Crystal	Space group	Case	Functional	Remark	Surface energy [J/m2]
ordered W0.8Mo0.2	R-3m	(0001) surface plane, t_film = 13.6 Å	MACE-MPA-0 (machine-learned potential)	-	3.92
HfNiSi	F-43m	(110) surface, 8.1 Å film	rev-vdW-DF2	doubtful: it includes the strain energy of another functional's geometry	2.61
SnGeSb2Te5	Cm	(010) surface plane, t_film = 12.2 Å	DFT-PBEsol	-	0.23
B2NP	R3m	(11-20) surface plane, t_film = 8.6 Å	SCAN	doubtful: it includes the strain energy of another functional's geometry	0.47
rutile-type molybdenum(IV) oxide	-	(001) surface plane, t_film = 5.4 Å	r²SCAN+rVV10	doubtful: it includes the strain energy of another functional's geometry	1.55
cubic germanium(II) telluride	-	(100) surface plane, t_film = 6.0 Å	DFT (LDA)	-	0.27
tetragonal silicon(IV) sulfide	I-42d	(110) surface plane, t_film = 8.0 Å	SevenNet-l3i5 (machine-learned potential)	-	0.48
AgZr2	I4/mmm	(001) surface plane, t_film = 6.0 Å	DFT-PBEsol	-	2.43
silver bismuth sulphide	R-3m	(11-20) surface plane, t_film = 8.1 Å	revPBE	doubtful: it includes the strain energy of another functional's geometry	0.14
InNi4Sb	P-6m2	(11-20) surface plane, t_film = 8.6 Å	DFT-PBE	-	1.02
PbHfS3	Pnma	(010) surface, 5.7 Å film	SevenNet-l3i5 (machine-learned potential)	-	0.46
Nb2Se3	P21/m	(010) surface plane, t_film = 6.9 Å	RPBE	doubtful: it includes the strain energy of another functional's geometry	0.56
rock salt calcium monotelluride	-	(110) surface plane, t_film = 11.1 Å	DFT-PBEsol	-	0.70
ordered InP0.5As0.5	P3m1	(11-20) surface plane, t_film = 8.6 Å	MACE-MPA-0+D3(BJ) (machine-learned potential)	-	0.65
calcium magnesium silicide	Pnma	(010) surface plane, t_film = 8.8 Å	PET-OMAD-S (machine-learned potential)	-	1.01
monoclinic hafnium(IV) oxide	P21/c	(010) surface plane, t_film = 10.3 Å	PET-MAD-S 1.6 (machine-learned potential)	-	2.82
B33 NiZr	Cmcm	(001) surface plane, t_film = 10.0 Å	EAM (force field)	-	2.03
B3N2P	Imm2	(100) surface plane, t_film = 8.3 Å	PET-OMat-S+D3(BJ) (machine-learned potential)	-	1.51
tin antimonide	I-4m2	(100) surface plane, t_film = 9.1 Å	optB88-vdW	-	0.46
In3AsSb2	I-4m2	(100) surface plane, t_film = 6.8 Å	DFT-r2SCAN	-	0.50
AlAgCo	P3m1	(11-20) surface plane, t_film = 5.6 Å	DFT-PBEsol	doubtful: it includes the strain energy of another functional's geometry	1.59
ordered Sc0.8In0.2N	I4/m	(001) surface plane, t_film = 9.1 Å	DFT (LDA)	doubtful: it includes the strain energy of another functional's geometry	1.41
ordered Zr0.25Ti1.75N	Amm2	(010) surface plane, t_film = 7.0 Å	DFT-PBE	-	2.24
ordered Hf0.5Zr0.5O2	Pc	(010) surface plane, t_film = 10.5 Å	revTPSS	doubtful: it includes the strain energy of another functional's geometry	1.45
ordered PbTe0.25S0.25Se0.5	P4mm	(110) surface plane, t_film = 12.3 Å	DFT-PBEsol	-	0.19
Na5SrCaP3	I-4m2	(100) surface, 7.4 Å film	DFT-PBEsol	doubtful: it includes the strain energy of another functional's geometry	0.61
HfSnO4	Cmmm	(010) surface, 13.6 Å film	DFT (LDA)	doubtful: it includes the strain energy of another functional's geometry	1.44
MnP-type chromium(III) phosphide	Pnma	(100) surface plane, t_film = 5.3 Å	DFT-PBEsol	doubtful	2.89
zirconium(III) nitride	P63/mmc	(10-10) surface plane, t_film = 8.3 Å	PET-OMAD-S (machine-learned potential)	-	1.72
PdTiSi2	Pmc21	(010) surface plane, t_film = 4.8 Å	optB88-vdW	doubtful: it includes the strain energy of another functional's geometry	1.44
L11 CuPt	R-3m	(10-10) surface plane, t_film = 6.3 Å	WC	doubtful: it includes the strain energy of another functional's geometry	2.12
potassium trichlorocadmate	Pnma	(010) surface plane, t_film = 6.1 Å	PET-OMAD-S (machine-learned potential)	-	0.20